Computed values

r²SCAN run on AlB3Ir4 (Pmmm, No. 47) finished: unscreened Drude plasma energy = 4.98 eV, lowest principal unscreened plasma frequency = 4.13 eV, fraction of incident sunlight absorbed by an opaque specimen = 49 %, fraction of daylight transmitted by a 10-nm-thick film = 30 %, hyperbolic bandwidth = 0.00 eV, mean imaginary part of the interband dielectric function from 800 to 2500 nm = 20
r²SCAN run on NSc3Si (P4/mbm, No. 127) finished: unscreened Drude plasma energy = 3.07 eV, energy of the lowest plasmon mode = 15.06 eV, fraction of incident sunlight absorbed by an opaque specimen = 56 %, fraction of daylight transmitted by a 10-nm-thick film = 38 %, hyperbolic bandwidth = 0.00 eV, mean imaginary part of the interband dielectric function from 800 to 2500 nm = 17
r²SCAN run on Sc4ZrCu (P4/mmm) finished: unscreened Drude plasma energy = 2.95 eV, lowest principal unscreened plasma frequency = 2.06 eV, energy of the lowest plasmon mode = 13.61 eV, −ε1/ε2 at 633 nm = 0.42, fraction of incident sunlight absorbed by an opaque specimen = 40 %, fraction of daylight transmitted by a 10-nm-thick film = 39 %
r²SCAN run on BeCdZr (Cmcm, No. 63) finished: unscreened Drude plasma energy = 3.36 eV, lowest principal unscreened plasma frequency = 1.95 eV, energy of the lowest plasmon mode = 14.21 eV, fraction of incident sunlight absorbed by an opaque specimen = 40 %, fraction of daylight transmitted by a 10-nm-thick film = 13 %, hyperbolic bandwidth = 0.00 eV
r²SCAN run on YMg3Ni (P21/m) finished: unscreened Drude plasma energy = 3.47 eV, lowest principal unscreened plasma frequency = 3.02 eV, energy of the lowest plasmon mode = 11.93 eV, −ε1/ε2 at 633 nm = 0.45, fraction of incident sunlight absorbed by an opaque specimen = 33 %, fraction of daylight transmitted by a 10-nm-thick film = 23 %
r²SCAN run on Al8Ba3Sr (R3m, No. 160) finished: unscreened Drude plasma energy = 4.63 eV, lowest principal unscreened plasma frequency = 4.56 eV, energy of the lowest plasmon mode = 11.40 eV, −ε1/ε2 at 633 nm = 0.49, fraction of incident sunlight absorbed by an opaque specimen = 36 %, fraction of daylight transmitted by a 10-nm-thick film = 25 %
r²SCAN run on Pd4Ag3Ga (I4/mmm) finished: unscreened Drude plasma energy = 5.21 eV, lowest principal unscreened plasma frequency = 4.95 eV, −ε1/ε2 at 633 nm = 0.43, fraction of incident sunlight absorbed by an opaque specimen = 34 %, fraction of daylight transmitted by a 10-nm-thick film = 28 %, hyperbolic bandwidth = 0.00 eV
r²SCAN run on CaNbRu (P4/nmm, No. 129) finished: unscreened Drude plasma energy = 3.19 eV, lowest principal unscreened plasma frequency = 1.85 eV, energy of the lowest plasmon mode = 12.47 eV, fraction of incident sunlight absorbed by an opaque specimen = 50 %, fraction of daylight transmitted by a 10-nm-thick film = 28 %, hyperbolic bandwidth = 0.00 eV